Calculated properties

compound  system  theory  remark  molecular Bader charge [e]  retained fraction of the free molecule's spin moment, m/m<sub>free</sub>  bond distance within the molecule [Å]  greatest distance moved by any atom of the glass [Å]  strain energy of the glass network [eV]
normal-density amorphous SiO<sub>2</sub> generated by bond switching  one triplet O2 molecule, at one cell's bottleneck, in a ring of 7 Si and 7 O atoms, centred 2.46 Å from the nearest atom of the undisturbed glass, closest contact O to O 2.52 Å, at the transition state  r2SCAN+rVV10  the glass is a bond-switching model; the search can miss sites where the gas takes an electron or reacts  -0.04  0.98  1.225  0.19  0.16